{"compound": "clean (001) surface of silicon with 2×1 periodicity", "system": "reaction SiH2Cl2(g) → SiHCl2* + H* (dissociative adsorption) at the two atoms of one dimer (bare Si and bare Si), lateral cell area of 2.36 nm²", "method": "rev-vdW-DF2//r2SCAN+rVV10", "remark": "r2SCAN+rVV10 missed its lab check on barriers", "activation energy from the adsorbed state [eV]": 0.32, "overall activation energy, largest rise from any state to a later one [eV]": 0.32}
{"compound": "(110)-oriented rutile TiO2 whose chlorinated surface holds 2.6 terminal and 2.6 bridging Cl ligands per square nanometre", "system": "etch step *TiCl2 + *O + HF(g) + HF(g) → *TiCl2-F + *O-H + HF(g), where F is shared with Ti (HF splitting its H-F bond over TiCl2 and O, with a second HF as the proton's relay), starting coordination of one Ti at the site: 4 O at 1.83, 1.84, 1.96, 2.01 Å + 2 Cl at 2.47, 2.50 Å, A_cell = 1.15 nm²", "method": "rev-vdW-DF2//r2SCAN+rVV10", "remark": "not checked against measurements; includes the strain of a crowded layer; sensitive to the slab's thickness", "E_ads of both molecules together before reaction (negative if bound) [eV]": -1.58}
{"compound": "gas-phase reaction Hf(CH3O)(MeCp)2(CH3) + cyclo[OSiH2OSiH2OSiH2] → Hf(OSiH2OSiH2OSiH2(cyclo[C(CH3)CHCHCHCH]))(CH3O)(MeCp)(CH3)", "system": "second reactant: a molecular model of a siloxane ring of three Si; surface modeled: silica", "method": "ωB97M-V//ωB97X-D3(BJ)", "ratio of the Eckart tunneling-corrected to the uncorrected rate constant for the highest TS at 100 °C": 1, "ratio of the Eckart tunneling-corrected to the uncorrected rate constant for the highest TS at 200 °C": 1, "ratio of the Eckart tunneling-corrected to the uncorrected rate constant for the highest TS at 300 °C": 1, "ratio of the Eckart tunneling-corrected to the uncorrected rate constant for the highest TS at 400 °C": 1}
{"compound": "antipolar orthorhombic (Pbca) Hf0.5Zr0.5O2 with Ba on 3.12% of the cation sites and Ta on 6.25% of the cation sites", "system": "stress-free, one quasi-random Zr15Hf14Ta2BaO64 cell", "method": "r2SCAN+rVV10", "average AIM (Bader) charge of Ta [e]": 3.03, "average AIM (Bader) charge of Hf [e]": 2.73, "average AIM (Bader) charge of Zr [e]": 2.69, "average AIM (Bader) charge of Ba [e]": 1.54, "average AIM (Bader) charge of O [e]": -1.34}
{"compound": "bare Co(0001) surface", "system": "I atom (bonded to Si, and to 2 Co of the surface; one of 2 alike) of intact adsorbed SiH2I2, θ = 1.19 nm⁻²", "method": "RPBE ΔSCF on r2SCAN+rVV10 geometries", "remark": "not checked against measurements; at best metastable, as a reacted form is lower", "BE(I 3d5/2) + Φ(adsorbate-free surface) − BE(I 3d5/2, I bonded to Si in SiH2I2 gas) [eV]": -1.17}
{"compound": "cubic Ru (ruthenium metal)", "space_group": "Fm-3m, cubic", "system": "[100] compression with full transverse and shear relaxation", "method": "DFT-r2SCAN", "remark": "run without spin, though a magnetic state lies lower at the highest stress", "ε_trans (⊥ load, ⊥ [010]) at ε_axial = −0.8% [%]": 0.3, "ε_trans (⊥ load, ⊥ [010]) at ε_axial = −2% [%]": 0.7, "ε_trans (⊥ load, ⊥ [010]) at ε_axial = −4% [%]": 1.4, "ε_trans (⊥ load, ⊥ [010]) at ε_axial = −6% [%]": 2.1, "ε_trans (⊥ load, ⊥ [010]) at ε_axial = −8% [%]": 2.9}
{"compound": "zinc-blende ZnSe", "space_group": "F-43m", "system": "interstitial Pd", "method": "DFT-HSE06", "remark": "a lower state may be missing; this method missed its lab check on levels", "ZPL of the conduction-band-to-defect transition (initial charge state +1) [eV]": 1.59, "E_rel (e⁻ capture at q = +1) [eV]": 0.49, "avg. phonon energy (e⁻ capture at q = +1) [meV]": 17, "classical ΔE_b for nonradiative electron capture at charge +1 [eV]": 0.61, "emission maximum assuming radiative electron capture by a center of charge +1 [eV]": 1.10, "emission FWHM at 300 K for electron capture in charge state +1 [eV]": 0.38}
{"compound": "reaction Rh(acac)(CO)2* → Rh(CO)2* + acac* on Rh(211) precovered with 1.7 acac per nm²", "system": "1.78 nm² cell, acac: acetylacetonate", "method": "RPBE//rev-vdW-DF2", "remark": "any barrier to entering the layer is left out", "apparent activation barrier, referenced to the gas-phase reactant [eV]": 0.88}